Calculated properties

Within r2SCAN meta-GGA, Zn2MoO5 (P21/c) is found to have an enthalpy of formation of -1.83 eV atom⁻¹.

SiP2N4S (P21/c) was studied in r2SCAN+rVV10, where its enthalpy of formation equals -0.63 eV atom⁻¹.

Ag5PO4 (P2) was studied in r2SCAN+rVV10, where its enthalpy of formation equals -0.96 eV atom⁻¹.

ZrOSe (P2<sub>1</sub>3, No. 198) was studied in r2SCAN+rVV10, where its enthalpy of formation equals -2.67 eV atom⁻¹.

Sc3TiMnP5 (P4/nmm) was studied in r2SCAN+rVV10, where its enthalpy of formation equals -1.17 eV atom⁻¹.

Within r2SCAN meta-GGA, MoO<sub>2</sub> (Pnma, No. 62) (non-spin-polarized) is found to have an enthalpy of formation of -2.00 eV atom⁻¹. Experiment gives MoO2 (P21/c) a formation enthalpy of -588.9 kJ/mol (298 K).

Sc<sub>3</sub>S<sub>4</sub> (Fd-3m, No. 227) was studied in r2SCAN meta-GGA, where its enthalpy of formation equals -2.08 eV atom⁻¹.

Within r2SCAN meta-GGA, TiGe<sub>5</sub> (Pmma, No. 51) is found to have an enthalpy of formation of 0.06 eV atom⁻¹.

Within r2SCAN+rVV10, FeGa<sub>3</sub>O<sub>6</sub> (P-6m2, No. 187) is found to have an enthalpy of formation of -1.94 eV atom⁻¹.

Within r2SCAN meta-GGA, Mn<sub>6</sub>SiB<sub>2</sub> (P-6, No. 174) is found to have an enthalpy of formation of -0.25 eV atom⁻¹.

Within r2SCAN meta-GGA, BaLaTiNbO<sub>6</sub> (P-43m, No. 215) is found to have an enthalpy of formation of -3.27 eV atom⁻¹.

Pb<sub>5</sub>Ti<sub>6</sub>SnO<sub>18</sub> (P4mm, No. 99) was studied in r2SCAN+rVV10, where its enthalpy of formation equals -2.59 eV atom⁻¹.

Within r2SCAN meta-GGA, TlSnF<sub>3</sub> (Cc, No. 9) is found to have an enthalpy of formation of -2.24 eV atom⁻¹.

Within HSE06 hybrid DFT, LiLu(NO<sub>3</sub>)<sub>3</sub>Cl (P1, No. 1) is found to have an enthalpy of formation of -1.05 eV atom⁻¹.

Within r2SCAN meta-GGA, GaSi<sub>3</sub>N<sub>5</sub> (C2/m, No. 12) is found to have an enthalpy of formation of -1.04 eV atom⁻¹.

NbO(SeO<sub>3</sub>)F (P2<sub>1</sub>2<sub>1</sub>2<sub>1</sub>, No. 19) was studied in r2SCAN+rVV10, where its enthalpy of formation equals -2.10 eV atom⁻¹.

Fe2CuAuP2 (P4mm) was studied in r2SCAN+rVV10, where its enthalpy of formation equals -0.10 eV atom⁻¹.

Within r2SCAN+rVV10, ZnAlPO (Pca21) is found to have an enthalpy of formation of -1.50 eV atom⁻¹.

Within r2SCAN meta-GGA, Mn<sub>2</sub>P (Fm-3m, No. 225) is found to have an enthalpy of formation of -0.48 eV atom⁻¹.

Within r2SCAN+rVV10, LaMg<sub>2</sub>AsS<sub>5</sub> (P-1, No. 2) is found to have an enthalpy of formation of -1.48 eV atom⁻¹.

RuV<sub>2</sub>O<sub>7</sub> (Pa-3, No. 205) was studied in r2SCAN+rVV10, where its enthalpy of formation equals -2.06 eV atom⁻¹.

Sr<sub>2</sub>CoRh<sub>3</sub> (R-3m, No. 166) was studied in r2SCAN meta-GGA, where its enthalpy of formation equals -0.16 eV atom⁻¹.

Mn4Fe3Sb3 (P-3m1) was studied in r2SCAN+rVV10, where its enthalpy of formation equals -0.11 eV atom⁻¹.

InZr<sub>2</sub>SiN<sub>5</sub> (P6<sub>3</sub>/mmc, No. 194) was studied in r2SCAN meta-GGA, where its enthalpy of formation equals -0.98 eV atom⁻¹.

CaMnO(AsO<sub>4</sub>) (C2/c, No. 15) was studied in r2SCAN meta-GGA, where its enthalpy of formation equals -2.22 eV atom⁻¹.

CuAs<sub>2</sub> (P2<sub>1</sub>/c, No. 14) was studied in HSE06 hybrid DFT, where its enthalpy of formation equals -0.04 eV atom⁻¹.

Cu2CdGeTeSe3 (Cm) was studied in r2SCAN+rVV10, where its enthalpy of formation equals -0.34 eV atom⁻¹.

FeInHf<sub>2</sub>O<sub>6</sub> (Ibca, No. 73) was studied in r2SCAN+U, where its enthalpy of formation equals -2.75 eV atom⁻¹.

NaBaPoBr (P4/nmm, No. 129) was studied in r2SCAN meta-GGA, where its enthalpy of formation equals -1.73 eV atom⁻¹.

Within r2SCAN meta-GGA, YBeBO4 (I-4) is found to have an enthalpy of formation of -3.14 eV atom⁻¹.

Sc<sub>4</sub>Fe<sub>3</sub>CuSn<sub>4</sub> (Pm, No. 6) was studied in r2SCAN meta-GGA, where its enthalpy of formation equals -0.38 eV atom⁻¹.

Nb<sub>3</sub>Mo<sub>2</sub>C (P2<sub>1</sub>/m, No. 11) was studied in r2SCAN meta-GGA, where its enthalpy of formation equals -0.31 eV atom⁻¹.